Calculated properties

BaMn(SO4)2 (R-3, rhombohedral) by r2SCAN+U => electron mass (in the ab plane) 0.65 m_e, electron mass (along c) 0.69 m_e
NaLiZn2H6 (C2/c) by r²SCAN => electron mass (at 4° from c) 0.23 m_e, electron mass (along b) 0.60 m_e, electron mass (at 4° from the normal to the bc plane) 1.1 m_e
Cs4K3LiBr8 (R-3m) by r2SCAN+rVV10 => electron mass (in the ab plane) 0.40 m_e, electron mass (along c) 0.41 m_e
C7H10N2O2 (P-1) by r2SCAN+rVV10 => electron mass (at 13° from the normal to the bc plane) 10 m_e, electron mass (at 19° from [1−1−1]) 28 m_e, electron mass (at 10° from [01−1]) 47 m_e
LiSc(BH4)4 (Ccc2, orthorhombic) by r²SCAN => electron mass (along b) 4.0 m_e, electron mass (along a) 7.6 m_e, electron mass (along c) 24 m_e
SrCr10O15 (Cmce) by r2SCAN+U => electron mass (along b) 6.9 m_e, electron mass (along a) 10 m_e, electron mass (along c) 11 m_e
BeNiPdO4 (Imma) by r2SCAN+U => electron mass (along a) 0.61 m_e, electron mass (along b) 0.78 m_e, electron mass (along c) 0.84 m_e
TlAuCl3 (C2/m, monoclinic) by r2SCAN+rVV10 => electron mass (along b) 0.68 m_e, electron mass (along [101]) 1.4 m_e
SrZnP14 (Pnma) by r²SCAN => electron mass (along b) 0.49 m_e, electron mass (along c) 0.72 m_e, electron mass (along a) 5.1 m_e
BaMnSe2 (P2_1/c, monoclinic) by r2SCAN+rVV10 => electron mass (along b) 3.4 m_e, electron mass (at 13° from [10−1]) 5.7 m_e, electron mass (at 14° from [101]) 11 m_e
C9H9Cl3 (P-1, triclinic) by r2SCAN+rVV10 => electron mass (at 3° from b) 1.6 m_e, electron mass (at 18° from the normal to the ab plane) 2.5 m_e, electron mass (at 4° from the normal to the bc plane) 7.7 m_e
Rb4PrHo3Se8 (R-3m, rhombohedral) by r2SCAN+rVV10 => electron mass (in the ab plane) 0.49 m_e, electron mass (along c) 0.72 m_e
MgV2O2F6 (C2) by r2SCAN+U => electron mass (along b) 2.3 m_e, electron mass (at 5° from c) 14 m_e
Hg3O(AsO4) (P21/c) by r²SCAN => electron mass (along b) 0.62 m_e, electron mass (at 14° from [101]) 1.0 m_e, electron mass (at 12° from [10−1]) 1.2 m_e
SrBi2O6 (P-31m) by r²SCAN => electron mass (in the ab plane) 0.40 m_e, electron mass (along c) 0.55 m_e
Cs2MgBr4 (I4/mmm, tetragonal) by r2SCAN+rVV10 => electron mass (in the ab plane) 0.35 m_e, electron mass (along c) 0.47 m_e
Ni5Te2O12 (C2) by r2SCAN+U => electron mass (along a) 6.2 m_e, electron mass (along b) 28 m_e
BaAlIO6 (P312, trigonal) by r²SCAN => electron mass (in the ab plane) 0.61 m_e, electron mass (along c) 0.85 m_e
AgZnNiF6 (C2/c, monoclinic) by r2SCAN+U => electron mass (at 25° from [101]) 1.3 m_e, electron mass (at 8° from [10−1]) 4.0 m_e, electron mass (along b) 10 m_e
GdYZn2As2O2 (P4mm) by r²SCAN => electron mass (in the ab plane) 0.31 m_e, electron mass (along c) 1.2 m_e
K2NiVS4 (Fddd, orthorhombic) by r2SCAN+rVV10 => electron mass (along a) 3.9 m_e, electron mass (along b) 16 m_e
KTlHgSe2 (Pccm) by r2SCAN+rVV10 => electron mass (along a) 0.55 m_e, electron mass (along c) 0.57 m_e, electron mass (along b) 3.8 m_e
Mn2TiS4 (C2/m, monoclinic) by r²SCAN => electron mass (along b) 0.35 m_e, electron mass (at 19° from c) 1.5 m_e, electron mass (at 19° from the normal to the bc plane) 3.1 m_e
InSbS3 (Pnma, orthorhombic) by r2SCAN+rVV10 => electron mass (along b) 0.21 m_e, electron mass (along c) 0.71 m_e, electron mass (along a) 2.0 m_e
K2NaSb (P6_3/mmc, hexagonal) by r2SCAN+rVV10 => electron mass (in the ab plane) 0.17 m_e, electron mass (along c) 0.19 m_e
BSe (R-3m) by r2SCAN+rVV10 => electron mass (in the ab plane) 0.31 m_e, electron mass (along c) 0.47 m_e
Rb3Er3PuS8 (R-3m, rhombohedral) by r2SCAN+rVV10 => electron mass (in the ab plane) 6.3 m_e
ordered Cs0.5Na0.5C (Pbcm, orthorhombic) by r²SCAN => electron mass (along c) 0.55 m_e, electron mass (along b) 0.59 m_e, electron mass (along a) 36 m_e
Pb3O2(SO3) (Cmc2_1, orthorhombic) by r2SCAN+rVV10 => electron mass (along b) 0.63 m_e, electron mass (along a) 1.2 m_e, electron mass (along c) 1.6 m_e
AcCuPuO6 (C2, monoclinic) by r²SCAN => electron mass (along b) 8.8 m_e, electron mass (along a) 16 m_e
Cs2PbICl3 (I4mm, tetragonal) by r2SCAN+rVV10 => electron mass (in the ab plane) 0.29 m_e, electron mass (along c) 3.2 m_e
Li4MgN3H3 (Imm2, orthorhombic) by r²SCAN => electron mass (along a) 0.38 m_e, electron mass (along b) 0.52 m_e, electron mass (along c) 0.54 m_e